First-principles data

- NaPS3 in #9: r2SCAN computed bandgap energy 2.94 eV